DFT results

tetragonal CuAl₂ (I4/mcm), interstitial S, lowest-energy site, S coordinated by 4 Al, relative to gas-phase S₂ by PBEsol on rescaled r²SCAN geometries (remark: not checked against measurements) → dissolution energy neglecting zero-point vibrations -0.34 eV, dissolution energy with r2SCAN zero-point correction -0.31 eV
amorphous Si2N2O, one He atom, at one cell's lowest site, centred 2.75 Å from the nearest atom of the undisturbed glass, closest contact He to O 2.76 Å by r²SCAN+rVV10 (remark: not checked against measurements; a learned potential made the glass) → binding energy of the dissolved species in the host (free gas as zero, negative if bound) -0.03 eV, change in zero-point energy on dissolution 0.03 eV
isolated Zn atom dissolved in a-SiOC (9% C, no H), defect charge +1, EF at mid-gap, mean over cells (lowest-energy site in each) by r²SCAN+rVV10 on r²SCAN geometries (remark: not checked against measurements; the glass is a bond-switching model) → formation energy in the Zn-rich limit (bulk Zn reference) 2.00 eV, E_sol (ref. free Zn atom) 0.31 eV
Cd_i in CDO (SiCOH), CH3/Si = 2/3, defect charge +2, EF at mid-gap, mean over cells (lowest-energy site in each) by DFT (r2SCAN) (remark: not checked against measurements; the glass is a bond-switching model) → formation energy in the Cd-rich limit (bulk Cd reference) 3.52 eV, E_sol (ref. free Cd atom) 2.45 eV
Ru atom inserted into amorphous SiOCN containing 11% H, defect charge +3, EF at mid-gap, mean over cells (lowest-energy site in each) by PBEsol on r²SCAN geometries (remark: not checked against measurements; the glass is a bond-switching model) → formation energy in the Ru-rich limit (bulk Ru reference) 9.26 eV, E_sol (ref. free Ru atom) 1.50 eV
added Rh atom in a-TiN, relaxed from the largest voids, site-averaged by DFT (r2SCAN) (remark: not checked against measurements; a learned potential made the glass) → formation energy in the Rh-rich limit (bulk Rh reference) 0.49 eV
Ta2N (P-31m), Ag on N's site, the lowest of the inequivalent sites by RPBE on r²SCAN geometries (remark: not checked against measurements) → dissolution energy of Ag with bulk Ag and N₂ as reference states 8.74 eV
glassy SiO₂, one HF molecule, lowest-energy solute site in one amorphous cell, centred 2.78 Å from the nearest atom of the solute-free host, minimum solute–host separation r(H–O) = 1.78 Å by r²SCAN on r²SCAN+rVV10 geometries (remark: not checked against measurements; a learned potential made the glass) → binding energy of the dissolved species in the host (free gas as zero, negative if bound) -0.39 eV
MoP (P-6m2), H trapped at a vacancy of P, H next to 3 Mo and 1 P, including the vacancy's formation, H taken from H2 gas, removed P referred to the pure element by PBEsol on rescaled r²SCAN geometries (remark: not checked against measurements) → dissolution energy neglecting zero-point vibrations 2.72 eV, dissolution energy with r2SCAN zero-point correction 2.72 eV
orthorhombic RhSi (Pnma), one O atom captured by the Rh monovacancy, O coordination: 3 Si, incl. E_f(V_Rh) vs. elemental Rh, O source: O₂ gas by r²SCAN+rVV10 on rescaled r²SCAN geometries (remark: not checked against measurements) → dissolution energy neglecting zero-point vibrations 0.21 eV, dissolution energy with r2SCAN zero-point correction 0.26 eV
extra Cu atom in hydrogenated amorphous silicon carbide (SiC:H) with 42% H, defect charge +1, EF at mid-gap, mean over cells (lowest-energy site in each) by PBEsol on r²SCAN geometries (remark: not checked against measurements; the glass is a bond-switching model) → formation energy in the Cu-rich limit (bulk Cu reference) 2.09 eV, E_sol (ref. free Cu atom) -1.99 eV
interstitial Rb solute atom in hydrogenated amorphous silicon carbonitride SiCN:H (39% H), defect charge +1, EF at mid-gap, mean over cells (lowest-energy site in each) by DFT (r2SCAN) (remark: not checked against measurements; the glass is a bond-switching model; the glass settled further in some cells) → formation energy in the Rb-rich limit (bulk Rb reference) -0.76 eV, E_sol (ref. free Rb atom) -1.50 eV